DFT results

crystal & symmetry & method & result & lab value \\
\hline
Gd$_5$Ba$_2$H$_{12}$ & I4/mmm & r2SCAN & magnetization M 1.17 μB per atom & - \\
CrAsSe & P2$_1$3 & PBE & formation energy per atom -0.29 eV/atom & - \\
NiPd3 & R-3m & r2SCAN & density 11.13 g/cm^3; cohesive energy of the solid 4.26 eV/atom; density of states at the Fermi energy 0.61 per eV per atom & - \\
MgAl2H8 & P2 & DD-RSH-CAM & theoretical DD-RSH-CAM minimum direct gap minus fundamental gap 0.38 eV & - \\
Ta3SBr7 & Cm & an optimally tuned hybrid (PBE-based, with a spin-orbit correction) & min. direct gap minus E$_g$ (optimally tuned hybrid DFT) 0.02 eV & - \\
Ni$_3$La$_2$As$_4$ & P-4m2 & r2SCAN & magnetization M 0.00 μB per atom & - \\
lead dibromide (PbBr$_2$) & Fm-3m & AFQMC on cohesion (with the RPA's size correction) & E$_{coh}$ (AFQMC) 3.00 eV/atom; relative correlation contribution to the cohesive energy 43 % & PbBr2 (Pnma): cohesive energy 2.4 eV per atom \\
Sr$_2$B$_3$H$_{12}$Cl & Cmcm & r2SCAN & density 1.96 g/cm^3; energy relative to competing phases 3 meV per atom; cohesive energy of the solid 3.49 eV/atom & - \\
BeNi$_3$Si$_4$ & R3m & r2SCAN & magnetization M 0.00 μB per atom & - \\
Pt$_4$KP & P4/nbm & r2SCAN & magnetization M 0.00 μB per atom & - \\
WSrBa$_2$O$_6$ & I4/m & r2SCANh & theoretical E$_{gap}$ 4.23 eV & - \\
VZrGe & I4/mmm & r2SCAN & mean atomic volume 17.1 Å^3/atom & - \\
K4NiPd3F12 & Im-3m & r2SCAN+U & mean atomic volume 14.9 Å^3/atom & - \\
Al$_2$Mg$_6$O$_9$ & P-31m & r2SCANh & theoretical smallest valence-to-conduction band separation at the same k-point 6.77 eV; density 3.67 g/cm^3; energy relative to competing phases 76 meV per atom & - \\
K2LaBiSe4 & P2/m & r2SCAN+rVV10 & energy to release solid Se 1.06 eV per Se atom; relative mass loss Δm/m$_0$ for the first Se removal step 10.6 % & - \\
yttrium hafnate (Y$_2$Hf$_2$O$_7$) & Cmmm & HSE06 & mean atomic volume 12.8 Å^3/atom & - \\
SnPdLu & P-62m & r2SCAN & formation energy per atom -0.92 eV/atom & - \\
chalcopyrite CuGaSe2 & I-42d & mTASK & theoretical E$_g$^dir − E$_g$ (mTASK) 0.00 eV & - \\
Ba2Fe6O11 & R3 & r2SCAN+U & formation energy per atom -1.98 eV/atom & - \\
K2AgFeI6 & P21/c & r2SCAN+rVV10 & density 4.74 g/cm^3; energy relative to competing phases 39 meV per atom; cohesive energy of the solid 2.69 eV/atom & - \\
PtNi$_3$Rb$_3$O$_8$ & R-3c & r2SCAN+U & theoretical smallest valence-to-conduction band separation at the same k-point 0.83 eV & - \\
Os$_2$Re$_3$V$_3$B$_4$ & Pm & r2SCAN & bulk modulus 349 GPa & - \\
yttrium orthoborate (YBO$_3$) & Cmcm & r2SCAN & density 4.01 g/cm^3; energy relative to competing phases 64 meV per atom; cohesive energy of the solid 7.08 eV/atom & - \\
MnLiN & P4/nmm & r2SCAN & density 4.13 g/cm^3; energy relative to competing phases 53 meV per atom; cohesive energy of the solid 3.74 eV/atom & - \\